{"formula": "cubic InP", "sg": "F-43m", "case": "Mn_i center", "xc": "HSE06", "remark": "this charge state isn't settled", "d_min(Mn–P), q = +2 [Å]": 2.51}